DFT results

Within hybrid DFT (HSE06), interstitial H near the interface of Al2O3 on cation-terminated In0.5Ga0.5As(001) (0.1 Å into the amorphous Al2O3 from interface 1, the upper cation-terminated (001) face of In0.5Ga0.5As against Al2O3, bonded to 1 O at charge +1, bonded to 1 O at charge -1) (remark: one site in one model; one charge is only metastable; the H stays a proton, with its electrons on the stack's own atoms; its depth differs with its charge; this method missed its lab check) is found to have a transition level above valence band of amorphous Al2O3 (+1/-1) of 3.42 eV and a transition level below conduction band of amorphous Al2O3 (+1/-1) of 2.01 eV.